Calculated properties

- ScZnGaSi (Pmmm), on the lattice of ScZnGaAl: PBEsol density of states within about 0.2 eV of the Fermi energy 0.433 states/eV per atom, unscreened plasma energy averaged over polarisation directions 6.590 eV, direction-averaged resistivity scaling figure of merit (ρ0λ) 9.733 10⁻¹⁶ Ω m²
- tetragonal Y₂SiTe (No. 141): PBEsol density of states within about 0.2 eV of the Fermi energy 0.206 states/eV per atom, Hill-averaged shear modulus GH 40.27 GPa, VRH Young's modulus 100.9 GPa, C11 176.3 GPa, C12 15.94 GPa, C13 17.60 GPa